First-principles data

Task: estimate the GGA-PBEsol result for a neutral S vacancy (site 3 of 3) in CeOS (P3m1) (36-atom cell).
Answer: avg. 1NN radial relaxation around the defect (+ outward, − inward) 0.080 angstrom and largest atomic shift in the host crystal 0.176 angstrom

Task: estimate the GGA-PBE result for the (11-20) surface of CoCu (P-6m2) (8.6 Å film).
Answer: E_vac − E_F 3.9 eV

Q: What does HSE give for nitrogen on the sulfur site (next to 3 Zr) in Hf1 S2 Se2 Zr1 (P3m1, no. 156) (substitution level 1/8)?
A: The computed maximum gap around the Fermi energy is 0.872 eV and the computed energy gap between occupied and unoccupied states is 0.000 eV.

Task: estimate the GGA-PBEsol result for a (110) slab of Be1 Co1 Ge1 Ni1 (F-43m, no. 216) (3.9 Å thick).
Answer: mean density of states in a window of roughly ±0.2 eV centred on E_F 0.588 states/eV per atom and maximum site-projected spin moment 0.000 μ_B